First-principles data

With r2SCAN + transition-state theory, we obtain for interstitial H in amorphous In-Ga-Zn oxide (In:Ga:Zn = 10:1:1) (mean over samples) (remark: a learned potential made the glass; the activation energy is too high, to judge by measurements) a common logarithm of the defect's effective diffusion coefficient in cm² s⁻¹, 100 °C, E$_F$ = E$_C$, trapping at charge -1 included of -18.3, a common logarithm of the defect's effective diffusion coefficient in cm² s⁻¹, 200 °C, E$_F$ = E$_C$, trapping at charge -1 included of -14.7, a common logarithm of the defect's effective diffusion coefficient in cm² s⁻¹, 300 °C, E$_F$ = E$_C$, trapping at charge -1 included of -12.4 and a common logarithm of the defect's effective diffusion coefficient in cm² s⁻¹, 400 °C, E$_F$ = E$_C$, trapping at charge -1 included of -10.8. Calculations on H interstitial in amorphous In-Ga-Zn-O (In:Ga:Zn = 4:1:1) (174-atom supercell, sample 6) with HISS + transition-state theory with r2SCAN prefactors (remark: a learned potential made the glass; the activation energy is too high, to judge by measurements) yield a log D (base 10, D in cm²/s) for the +1 charge state at 100 °C of -25.3, a log D (base 10, D in cm²/s) for the +1 charge state at 200 °C of -19.9, a log D (base 10, D in cm²/s) for the +1 charge state at 300 °C of -16.3 and a log D (base 10, D in cm²/s) for the +1 charge state at 400 °C of -13.8. With HSE06 (relaxed in HSE06) + transition-state theory with r2SCAN prefactors, we obtain for hydrogen interstitial (H_i) in low-density amorphous InGaZnO$_4$, density 5.24 g/cc (168-atom supercell, sample 1) (remark: a learned potential made the glass; the activation energy is too high, to judge by measurements) a common logarithm of the defect's effective diffusion coefficient in cm² s⁻¹, 100 °C, E$_F$ = E$_C$, trapping at charge -1 included of -19.0, a common logarithm of the defect's effective diffusion coefficient in cm² s⁻¹, 200 °C, E$_F$ = E$_C$, trapping at charge -1 included of -15.2, a common logarithm of the defect's effective diffusion coefficient in cm² s⁻¹, 300 °C, E$_F$ = E$_C$, trapping at charge -1 included of -12.7 and a common logarithm of the defect's effective diffusion coefficient in cm² s⁻¹, 400 °C, E$_F$ = E$_C$, trapping at charge -1 included of -10.9. Calculations on interstitial H in amorphous In-Ga oxide (In:Ga = 2:1) (180-atom sample no. 3) with DD-PBE0 + transition-state theory with r2SCAN prefactors (remark: a learned potential made the glass; the activation energy is too high, to judge by measurements) yield a log D (base 10, D in cm²/s) for the +1 charge state at 100 °C of -18.8, a log D (base 10, D in cm²/s) for the +1 charge state at 200 °C of -15.1, a log D (base 10, D in cm²/s) for the +1 charge state at 300 °C of -12.7 and a log D (base 10, D in cm²/s) for the +1 charge state at 400 °C of -11.0. With HSE06 (relaxed in HSE06) + transition-state theory with r2SCAN prefactors, we obtain for interstitial H in amorphous In-Sn oxide (In:Sn = 5:1) (155-atom sample no. 5) (remark: a learned potential made the glass; the activation energy is too high, to judge by measurements on In-Ga-Zn oxides) a log D (base 10, D in cm²/s) for the +1 charge state at 100 °C of -18.2, a log D (base 10, D in cm²/s) for the +1 charge state at 200 °C of -14.9, a log D (base 10, D in cm²/s) for the +1 charge state at 300 °C of -12.7 and a log D (base 10, D in cm²/s) for the +1 charge state at 400 °C of -11.2. With HSE06 + transition-state theory with r2SCAN prefactors, we obtain for H interstitial in amorphous In-Hf-Zn-O (In:Hf:Zn = 3:1:2) (145-atom supercell, sample 2) (remark: a learned potential made the glass; the activation energy is too high, to judge by measurements on In-Ga-Zn oxides) a log D (base 10, D in cm²/s) for the +1 charge state at 100 °C of -16.5, a log D (base 10, D in cm²/s) for the +1 charge state at 200 °C of -13.1, a log D (base 10, D in cm²/s) for the +1 charge state at 300 °C of -10.9 and a log D (base 10, D in cm²/s) for the +1 charge state at 400 °C of -9.4. With DD-PBE0 + transition-state theory with r2SCAN prefactors, we obtain for O vacancy in amorphous In–Ga–O with a cation ratio In:Ga of 1:5 (180-atom supercell, sample 7) (remark: a learned potential made the glass; not checked against measurements) a log D (base 10, D in cm²/s) for the +2 charge state at 100 °C of -18.5 and a log D (base 10, D in cm²/s) for the +2 charge state at 200 °C of -15.1. Calculations on O vacancy in amorphous In–Zn–O with a cation ratio In:Zn of 1:1 (162-atom supercell, sample 7) with HISS + transition-state theory with r2SCAN prefactors (remark: a learned potential made the glass; not checked against measurements; corrected for the glass's own relaxation) yield a log D (base 10, D in cm²/s) for the +2 charge state at 100 °C of -22.8 and a log D (base 10, D in cm²/s) for the +2 charge state at 200 °C of -18.3. With HSE06 + transition-state theory with r2SCAN prefactors, we obtain for H interstitial in amorphous In-Ga-Mg-O (In:Ga:Mg = 1:1:1) (154-atom supercell, sample 4) (remark: a learned potential made the glass; the activation energy is too high, to judge by measurements on In-Ga-Zn oxides) a common logarithm of the defect's effective diffusion coefficient in cm² s⁻¹, 100 °C, E$_F$ = E$_C$, trapping at charge -1 included of -19.9, a common logarithm of the defect's effective diffusion coefficient in cm² s⁻¹, 200 °C, E$_F$ = E$_C$, trapping at charge -1 included of -15.8, a common logarithm of the defect's effective diffusion coefficient in cm² s⁻¹, 300 °C, E$_F$ = E$_C$, trapping at charge -1 included of -13.1 and a common logarithm of the defect's effective diffusion coefficient in cm² s⁻¹, 400 °C, E$_F$ = E$_C$, trapping at charge -1 included of -11.3. With DD-PBE0 + transition-state theory with r2SCAN prefactors, we obtain for H interstitial in amorphous In-Ga-Zn-O (In:Ga:Zn = 3:2:1) (174-atom supercell, sample 2) (remark: a learned potential made the glass; the activation energy is too high, to judge by measurements) a common logarithm of the defect's effective diffusion coefficient in cm² s⁻¹, 100 °C, E$_F$ = E$_C$, trapping at charge -1 included of -15.3. With r2SCAN + transition-state theory, we obtain for H interstitial in amorphous In-Ga-Zn-O (In:Ga:Zn = 2:3:1) (174-atom supercell, sample 8) (remark: a learned potential made the glass; the activation energy is too high, to judge by measurements) a common logarithm of the defect's effective diffusion coefficient in cm² s⁻¹, 100 °C, E$_F$ = E$_C$, trapping at charge -1 included of -17.7.